Simulation summary

Compound; Symmetry; Theory; me* [m_0]
CdK2RbCsAs2; No. 160; BLYP; 0.26